First-principles data

TaTi3Si3Ge [Pm], +1.2% shear strain between [100] and [010]
functional: optB88-vdW
density of states N(E) averaged over approximately E_F ± 0.2 eV: 0.614 states/eV per atom
strain energy: 0.715 meV atom⁻¹
shear stress τ: 0.504 GPa

α-MoSi2 [I4/mmm], +2.4% uniaxial strain along [001]
functional: TPSS
density of states N(E) averaged over approximately E_F ± 0.2 eV: 0.103 states/eV per atom
strain energy: 10.79 meV atom⁻¹
uniaxial stress σ (positive in tension): 10.73 GPa

ordered In0.5Ga0.5P [No. 59]
functional: DFT-PBE
density of states N(E) averaged over approximately E_F ± 0.2 eV: 0.476 states/eV per atom

Hf1 Mo1 Se3 Te1 [No. 156]
functional: optB88-vdW
density of states N(E) averaged over approximately E_F ± 0.2 eV: 0.307 states/eV per atom

PtCu [P4/mmm], at 6 GPa
functional: DFT-PBEsol
density of states N(E) averaged over approximately E_F ± 0.2 eV: 0.884 states/eV per atom
Fermi velocity averaged over the Fermi surface: 4.036 10⁵ m/s

O5 V1 W1 [No. 107]
functional: AM05
density of states N(E) averaged over approximately E_F ± 0.2 eV: 0.312 states/eV per atom

Ge2 Ir1 Mo1 [No. 4], -2.4% biaxial strain in the (001) plane
functional: DFT-PBE
density of states N(E) averaged over approximately E_F ± 0.2 eV: 0.596 states/eV per atom

Ga4 Li2 Pt1 Rh1 [No. 166]
functional: optB88-vdW
density of states N(E) averaged over approximately E_F ± 0.2 eV: 0.316 states/eV per atom